First-principles data

Zn2CdHg4STe6 in Cm / HSE06 / mixing enthalpy with respect to Cm Cd3Hg4STe6 and Cm Zn3Hg4STe6: 5.621 meV per atom